crystal; symmetry; theory; single-axis rms displacement u_rms (Ba, 0 K) [angstrom]; single-axis rms displacement u_rms (Er, 0 K) [angstrom]; single-axis rms displacement u_rms (Ni, 0 K) [angstrom]; single-axis rms displacement u_rms (O, 0 K) [angstrom]
BaEr2NiO5; Immm; r2SCAN+U; 0.038; 0.029; 0.040; 0.058